DFT results

[r2SCAN] NaTlSiF6 in P312, no. 149: Na-site V_zz = 1.12 ×10²¹ V/m², sodium electric field gradient (EFG) asymmetry parameter = 0.00, unsigned quadrupole coupling constant (QCC) of Na = 2.82 MHz, highest Na NQR frequency = 1.41 MHz, Tl-site V_zz = -4.85 ×10²¹ V/m², thallium electric field gradient (EFG) asymmetry parameter = 0.00
[r2SCAN] YPd5Ga in P4/mmm, no. 123: Y-site V_zz = -1.06 ×10²¹ V/m², yttrium electric field gradient (EFG) asymmetry parameter = 0.00, Ga-site V_zz = -1.25 ×10²¹ V/m², gallium electric field gradient (EFG) asymmetry parameter = 0.00, unsigned quadrupole coupling constant (QCC) of Ga = 5.17 MHz, highest Ga NQR frequency = 2.59 MHz